Calculated properties

Calculations on trigonal GaInSb₂ (P3m1, #156) with HSE12s yield a volume of 31.7 Å³/atom.
Calculations on rhombohedral HfIn₂MgO₆ (R3̄, #148) (under uniaxial strain of -0.5% in the [11̄00] direction) with HSE06 yield a computed smallest direct gap of 4.328 eV, a hole mass (harmonic mean over directions) of 1.579 m_e, an energy relative to the unstrained cell of 0.250 meV/atom and a uniaxial stress, positive in tension of -1.075 GPa.
Calculations on monoclinic Pb₂SnMg₃As₃Sb₃ (Cm, #8) with r2SCAN yield a volume of 31.8 Å³/atom.
With HSE06, we obtain for tetragonal ScBiCu₂Se₄ (I4̄2m, #121) a computed smallest direct gap of 1.861 eV and a median energy of the optical transitions of 4.461 eV.